1. PdIrO4 [Cmmm, No. 65]: HSE06 lowest q = 0 optical phonon frequency ν_opt (minus sign if imaginary) 83.33 cm-1
2. MoSrF6 [P312, No. 149], -0.8% biaxial strain parallel to (11-20): N12-SX maximum local spin moment 1.718 μB